DFT results

rutile stannic oxide, gold incorporated on the tin sublattice, charge 0, spin 1/2, about C2h symmetry, nucleus: Au with 6 O at 2.01 to 2.20 Å, part of the defect and with the most spin by DD-PBE0 on HSE06 geometries (remark: transition-metal guests' couplings missed their lab check; the orbital term is left out, and may be large) -> isotropic HFCC of gold-197 -89.7 MHz, gold-197 anisotropic hf parameter b (A∥ = a + 2b) 19.2 MHz